When MnP-type ZrTe (Pnma) is calculated with HSE06, the Debye temperature from elastic constants is 303.5 K.

When a neutral F vacancy (site 2 of 2) in CsH4MnO2F4 (C2/c) (24-atom cell) is calculated with r2SCAN, the total spin magnetic moment of the cell is 9 μ_B and the max. atomic spin moment m_s is 4.426 μ_B.

We ran PBEsol on a neutral C vacancy (site 1 of 2) in Ge2Si3C3 (Amm2) (32-atom cell) and found that its DOS near E_F (about ±0.4 eV) is 0.112 states/eV per atom.

When HfTaGa (Ima2) is calculated with HSE06, the DOS near E_F (about ±0.4 eV) is 0.320 states/eV per atom.

We ran PET-OMat-S (machine-learned potential) on BaNi2P3 (P2_1/c, monoclinic) and found that its bulk modulus B_0 is 75 GPa.

We ran PBEsol on a (001) slab of Y6AuAg5 (P2/m, monoclinic) (22.8 Å film) and found that its surface energy σ is 1.1 J/m².

We ran r2SCAN on Au substituting for Co (site 1 of 3) in Hf2Co5B4 (Fmmm) (1 in 15) and found that its energy of substitution is 2.7 eV.

When a calcium substitutional on yttrium (CaY) in Mg2YAu (F-43m, cubic) (1 in 8) is calculated with optPBE-vdW, the energy of substitution is 0.4 eV.

We ran MEAM (force field) on Zr5Ag (P4/mmm, tetragonal) and found that its cell volume per atom is 22 Å³ per atom.

When Pt2Ge (P31m, trigonal) is calculated with r2SCAN, the lattice parameter along the a axis is 6.720 Å and the cell length c is 3.567 Å.

When Au substituting for Si in Mg2SiO4 (Fd-3m) (1 in 8) is calculated with r2SCAN, the total spin magnetic moment of the cell is 3 μ_B and the max. atomic spin moment m_s is 1.005 μ_B.

We ran HSE12 on a (001) slab of LaPbO2Cl (P2_1/m, monoclinic) (15.8 Å film) and found that its theoretical E_gap is 4.3 eV.

We ran optPBE-vdW on a (100) slab of Ta3Ge2 (P4/mbm, tetragonal) (10.2 Å film) and found that its DOS near E_F (about ±0.2 eV) is 0.537 states/eV per atom.

We ran HSE06 on a (101) slab of Pd5Cu4 (I4/mmm, tetragonal) (6.7 Å film) (remark: doubtful: it includes the strain energy of another functional's geometry) and found that its surface energy σ is 1.5 J/m².

When a neutral Lu interstitial in LuF3 (Pm-3m) (32-atom cell) is calculated with r2SCAN (remark: doubtful: the result may have an error that comes from the set-up or the analysis), the max. atomic spin moment m_s is 0.123 μ_B.

When a slab cut parallel to the (11-20) plane of CuIrS2 (about 14 Å thick (on the ordered crystal's own axes), with Rh for the outermost Ir) is calculated with r2SCAN, the electron affinity is 5.0 eV.